[a mean-field microkinetic model on r2SCAN+rVV10//rev-vdW-DF2 (worse than guessing on published processes)] Ni₂Si thermal ALD recipe (substrate: Ni-terminated δ-Ni₂Si(100), axis convention: b < a < c, pulse order: Ni(CH₂CHCH₂)₂, Si₂Cl₆, H₂), doses: 10 Pa for 2 s then 100 Pa for 10 s then 100 Pa for 10 s, with 5 s purges (remark: this model missed its lab check; growth from the precursor alone may be false; the precursor already loosens a ligand as it lands; the model has no sink for the precursor's carbon, so any that stays limits growth; unlimited, CVD-like growth from an endless supply of gas, off the film's composition, with solid C favoured): net areal density of Ni atoms added per cycle at 300 °C = 390 atoms/nm²
[a mean-field microkinetic model on RPBE//rev-vdW-DF2 (worse than guessing on published processes)] thermal ALD of NiSi on Ni/Si-terminated NiSi(111) from Ni(EtCp)2, then SiH2Cl2, doses: 10 Pa for 2 s then 100 Pa for 10 s, with 5 s purges (remark: this model missed its lab check; growth from the precursor alone may be false; the model has no sink for the precursor's carbon, so any that stays limits growth; no growth of NiSi; that may be false, as this functional puts deposition too far uphill): net areal density of Ni atoms added per cycle at 400 °C = 0.00 atoms/nm², net areal density of Si atoms added per cycle at 400 °C = 0.00 atoms/nm²